Within r2SCAN meta-GGA, orthorhombic In3Sr4Si in Pmm2 is found to have an elastic constant (C44) of 17.3 GPa, an elastic constant (C55) of 26.6 GPa and an elastic constant (C66) of 32.0 GPa.
thenardite (Na2SO4) in Fddd was studied in r2SCAN meta-GGA, where its elastic constant (C11) equals 89.5 GPa, its elastic constant (C12) equals 27.9 GPa, its elastic constant (C13) equals 31.1 GPa, its elastic constant (C22) equals 76.4 GPa, its elastic constant (C23) equals 17.3 GPa and its elastic constant (C33) equals 122 GPa.
monoclinic GaBa2Ge in P2_1/m was studied in r2SCAN meta-GGA, where its elastic constant (C44) equals 28.8 GPa, its elastic constant (C55) equals 15.8 GPa, its elastic constant (C66) equals 15.2 GPa, its elastic constant (C15) equals 4.6 GPa, its elastic constant (C25) equals 1.3 GPa and its elastic constant (C35) equals 3.2 GPa.
monoclinic Si2NCl5 in P2_1/c was studied in r2SCAN+rVV10, where its elastic constant (C11) equals 13.6 GPa, its elastic constant (C12) equals 6.5 GPa, its elastic constant (C13) equals 6.0 GPa, its elastic constant (C22) equals 15.7 GPa, its elastic constant (C23) equals 2.1 GPa and its elastic constant (C33) equals 23.2 GPa.
trigonal Ca3Te2Se in P-3m1 was studied in r2SCAN+rVV10, where its elastic constant (C11) equals 82.4 GPa, its elastic constant (C12) equals 23.0 GPa, its elastic constant (C13) equals 29.8 GPa, its elastic constant (C33) equals 76.0 GPa, its elastic constant (C44) equals 37.3 GPa and its elastic constant (C14) equals 9.2 GPa.
monoclinic Mg2Sr2P3 in C2/m was studied in r2SCAN meta-GGA, where its elastic constant (C46) equals -0.9 GPa.
Within r2SCAN+rVV10, tetragonal GaAgSiSe4 in I-4 is found to have an elastic constant (C11) of 59.5 GPa, an elastic constant (C12) of 24.3 GPa, an elastic constant (C13) of 36.7 GPa, an elastic constant (C33) of 58.6 GPa, an elastic constant (C44) of 30.1 GPa and an elastic constant (C66) of 26.9 GPa.
Within r2SCAN meta-GGA, LaSeS in P4/nmm is found to have an elastic constant (C11) of 132 GPa, an elastic constant (C12) of 59.3 GPa, an elastic constant (C13) of 43.1 GPa, an elastic constant (C33) of 147 GPa, an elastic constant (C44) of 38.3 GPa and an elastic constant (C66) of 26.2 GPa.
monoclinic Cr5HfP3 in P2_1/m was studied in r2SCAN meta-GGA, where its elastic constant (C11) equals 216 GPa, its elastic constant (C12) equals 53.7 GPa, its elastic constant (C13) equals 54.4 GPa, its elastic constant (C22) equals 219 GPa, its elastic constant (C23) equals 87.0 GPa and its elastic constant (C33) equals 271 GPa.
Within r2SCAN meta-GGA, monoclinic AlCu2SeS2 in Cc is found to have an elastic constant (C46) of -8.5 GPa.
Within r2SCAN+rVV10, rhombohedral chromium silicon telluride (CrSiTe3) in R-3 is found to have an elastic constant (C11) of 103 GPa, an elastic constant (C12) of 24.0 GPa, an elastic constant (C13) of 11.9 GPa, an elastic constant (C33) of 28.6 GPa, an elastic constant (C44) of 9.4 GPa and an elastic constant (C14) of -0.1 GPa.
PrFeGe2O7 in P21/c was studied in r2SCAN+U, where its elastic constant (C46) equals -3.3 GPa.
monoclinic BaCuTe2O6 in C2/c was studied in r2SCAN meta-GGA, where its elastic constant (C44) equals 34.0 GPa, its elastic constant (C55) equals 22.6 GPa, its elastic constant (C66) equals 12.0 GPa, its elastic constant (C15) equals -9.9 GPa, its elastic constant (C25) equals -4.6 GPa and its elastic constant (C35) equals -11.7 GPa.
Within r2SCAN meta-GGA, tetragonal PtPd2Cr in P4/mmm is found to have an elastic constant (C11) of 247 GPa, an elastic constant (C12) of 156 GPa, an elastic constant (C13) of 160 GPa, an elastic constant (C33) of 248 GPa, an elastic constant (C44) of 92.0 GPa and an elastic constant (C66) of 95.1 GPa.
Sm2Mn3Sb4S12 in P-1 was studied in r2SCAN meta-GGA, where its elastic constant (C24) equals 2.2 GPa, its elastic constant (C25) equals -5.3 GPa, its elastic constant (C26) equals -5.4 GPa, its elastic constant (C34) equals 2.1 GPa, its elastic constant (C35) equals -4.3 GPa and its elastic constant (C36) equals -3.0 GPa.
monoclinic Al3Mg9Ca in C2/m was studied in r2SCAN meta-GGA, where its elastic constant (C11) equals 81.4 GPa, its elastic constant (C12) equals 28.1 GPa, its elastic constant (C13) equals 29.3 GPa, its elastic constant (C22) equals 77.8 GPa, its elastic constant (C23) equals 25.2 GPa and its elastic constant (C33) equals 81.3 GPa.
Within r2SCAN meta-GGA, alpha-sodium metavanadate is found to have an elastic constant (C44) of 19.6 GPa, an elastic constant (C55) of 21.5 GPa, an elastic constant (C66) of 27.1 GPa, an elastic constant (C15) of 5.1 GPa, an elastic constant (C25) of 3.2 GPa and an elastic constant (C35) of 4.5 GPa.
monoclinic Al6Zn2Mg in C2/m was studied in r2SCAN meta-GGA, where its elastic constant (C11) equals 113 GPa, its elastic constant (C12) equals 65.8 GPa, its elastic constant (C13) equals 60.4 GPa, its elastic constant (C22) equals 113 GPa, its elastic constant (C23) equals 67.1 GPa and its elastic constant (C33) equals 117 GPa.
monoclinic GaCr4V in C2/m was studied in r2SCAN meta-GGA, where its elastic constant (C11) equals 216 GPa, its elastic constant (C12) equals 39.9 GPa, its elastic constant (C13) equals 57.4 GPa, its elastic constant (C22) equals 221 GPa, its elastic constant (C23) equals 57.3 GPa and its elastic constant (C33) equals 260 GPa.
Within r2SCAN meta-GGA, BaTa2O6 in P4/mmm is found to have an elastic constant (C11) of 443 GPa, an elastic constant (C12) of 83.6 GPa, an elastic constant (C13) of 122 GPa, an elastic constant (C33) of 378 GPa, an elastic constant (C44) of 59.5 GPa and an elastic constant (C66) of 102 GPa.
Within r2SCAN meta-GGA, tetragonal Ir2RuFe in P4/mmm is found to have an elastic constant (C11) of 592 GPa, an elastic constant (C12) of 106 GPa, an elastic constant (C13) of 201 GPa, an elastic constant (C33) of 455 GPa, an elastic constant (C44) of 202 GPa and an elastic constant (C66) of 151 GPa.
Within r2SCAN meta-GGA, monoclinic PaRb2F7 in C2/c is found to have an elastic constant (C44) of 14.4 GPa, an elastic constant (C55) of 24.0 GPa, an elastic constant (C66) of 4.8 GPa, an elastic constant (C15) of -8.0 GPa, an elastic constant (C25) of 3.6 GPa and an elastic constant (C35) of -7.3 GPa.
orthorhombic Al2ZrSc2 in Cmcm was studied in r2SCAN meta-GGA, where its elastic constant (C11) equals 111 GPa, its elastic constant (C12) equals 66.5 GPa, its elastic constant (C13) equals 75.7 GPa, its elastic constant (C22) equals 169 GPa, its elastic constant (C23) equals 24.9 GPa and its elastic constant (C33) equals 152 GPa.
monoclinic Rb2Fe(SO4)2·6H2O in P2_1/c was studied in r2SCAN+U, where its elastic constant (C46) equals 0.0 GPa.